Computed values

trigonal Ba3O9Os2Sr (P-3m1)
functional: r2SCAN meta-GGA
mean spins with what they induce (Os): 2.49 μB

rhombohedral CrS6Sc3 (R-3)
functional: r2SCAN meta-GGA
mean spins with what they induce (Cr): 3 μB

KFe3(SO4)2(OH)6 (R-3m)
functional: r2SCAN+U
mean spins with what they induce (Fe): 5 μB

RhGeF6 (P-1)
functional: r2SCAN meta-GGA
mean spins with what they induce (Rh): 1 μB

trigonal FeO6RuTi (P-31c)
functional: r2SCAN meta-GGA
mean spins with what they induce (Fe): 4.59 μB
mean spins with what they induce (Ru): 2.59 μB

tetragonal F6LiNiPd (P42nm)
functional: r2SCAN+U
mean spins with what they induce (Ni): 2 μB
mean spins with what they induce (Pd): 1 μB

Tl3TcF7 (Cm)
functional: r2SCAN+rVV10
mean spins with what they induce (Tc): 3 μB

Sm3FeO6 (Cmc21)
functional: r2SCAN+U
mean spins with what they induce (Fe): 5 μB

orthorhombic CrF11Sn2 (Iba2)
functional: r2SCAN+U
mean spins with what they induce (Cr): 3 μB

MgMnF4 (P21/c)
functional: r2SCAN+U
mean spins with what they induce (Mn): 5 μB

trigonal IIrKO6 (P312)
functional: r2SCAN meta-GGA
mean spins with what they induce (Ir): 1 μB

orthorhombic CuNi2S2Se (Cmc21)
functional: r2SCAN meta-GGA
mean spins with what they induce (Ni): 1.28 μB

C15b Laves phase CaMgNi4
functional: r2SCAN meta-GGA
mean spins with what they induce (Ni): 0.34 μB

triclinic C16H28Cl6MnN4 (P-1)
functional: r2SCAN+rVV10
mean spins with what they induce (Mn): 5 μB

trigonal CaIrO6Ti (P-31c)
functional: r2SCAN meta-GGA
mean spins with what they induce (Ir): 2.84 μB

tetragonal CrNi2Pd (P4/mmm)
functional: r2SCAN meta-GGA
mean spins with what they induce (Cr): 5.89 μB

monoclinic Ag2IrO6Sr2 (C2/m)
functional: r2SCAN meta-GGA
mean spins with what they induce (Ir): 3 μB

rhombohedral Ca3LiO6Os (R-3c)
functional: r2SCAN meta-GGA
mean spins with what they induce (Os): 2.89 μB

tetragonal AgAsCoO4 (I-4)
functional: r2SCAN+U
mean spins with what they induce (Co): 3 μB

tetragonal IrK4O5 (I4)
functional: r2SCAN meta-GGA
mean spins with what they induce (Ir): 3 μB

CuCrSbO6 (P42nm)
functional: r2SCAN meta-GGA
mean spins with what they induce (Cu): 1.75 μB
mean spins with what they induce (Cr): 1.76 μB

CaAgZn2F8 (I-4m2)
functional: r2SCAN meta-GGA
mean spins with what they induce (Ag): 1 μB

Cu3MnV4O14 (P1)
functional: r2SCAN+U
mean spins with what they induce (Mn): 5 μB

tetragonal CrF6Mg2 (P42/mnm)
functional: r2SCAN+U
mean spins with what they induce (Cr): 4 μB

cubic F6HgNiRb2 (Fm-3m)
functional: r2SCAN+U
mean spins with what they induce (Ni): 2 μB

rhombohedral Al2ScY4 (R-3m)
functional: r2SCAN meta-GGA
mean spins with what they induce (Sc): 1 μB

Cu3Fe2(SeO3)6 (P21/c)
functional: r2SCAN+U
mean spins with what they induce (Fe): 5 μB

tetragonal F4Fr2Mn (I4/mmm)
functional: r2SCAN+U
mean spins with what they induce (Mn): 5 μB

monoclinic CNa2O7SV (P21/m)
functional: r2SCAN+U
mean spins with what they induce (V): 3 μB

monoclinic Ca2O6RhZr (P21/c)
functional: r2SCAN meta-GGA
mean spins with what they induce (Rh): 1 μB

PdAuF6 (P-1)
functional: r2SCAN meta-GGA
mean spins with what they induce (Au): 1 μB

tetragonal Cr2Ga4Sc (I4/mmm)
functional: r2SCAN meta-GGA
remark: With all its spins parallel, the crystal lies 169 meV per spin above this order in r2SCAN, which is far less than in the model. So its spins don't follow the model, and none of these values can be relied on
mean spins with what they induce (Cr): 2.8 μB